Q: What does HSE06 hybrid DFT give for Ca5PdCu4 (P4/mmm) (constrained to the Ca5PdAg4 lattice)?
A: The DOS within ~0.2 eV of EF is 0.485 states/eV per atom.

Task: estimate the r2SCAN meta-GGA result for NbW3Mo (Fmm2) (+1% strain applied along the [010] axis).
Answer: longest Mo–X distance (X = first-shell neighbor) 2.776 angstrom and average transverse strain -0.307 %

Task: estimate the PBEsol+SOC result for Zr4MnPdP2 (Pm).
Answer: total magnetic moment per atom 0.25 μB/atom

Task: estimate the r2SCAN meta-GGA result for Sr4Cd5La (P4/mmm).
Answer: average volume per atom 32.4 Å3/atom

Task: estimate the r2SCAN+D3(BJ) result for C18H10I2N2 (P21/c).
Answer: computed energy gap 2.22 eV

Q: What does r2SCAN meta-GGA give for VBAsO (P4/nmm)?
A: The DOS within ~0.2 eV of EF is 0.320 states/eV per atom, the DOS spin polarization near EF is 82.80 % and the largest local spin magnetic moment μ_spin is 2.341 Bohr magnetons.

Q: What does DFT (PBEsol) give for CdPb4S5 (I4/mmm) (+2% strain applied along the [100] axis)?
A: The directionally averaged hole effective mass (harmonic mean) is 0.209 m_e, the ΔE vs. the undeformed cell is 1.819 meV/atom and the uniaxial normal stress (compression negative) is 1.231 GPa.

Q: What does HSE06 hybrid DFT give for Al4NP2As (Pmm2)?
A: The unit-cell parameter a is 3.730 angstrom, the b-axis lattice constant is 3.733 angstrom, the unit-cell edge length c is 10.26 angstrom, the theoretical density is 3.010 g/cc and the average nearest-neighbor distance ⟨dNN⟩ is 2.230 angstrom.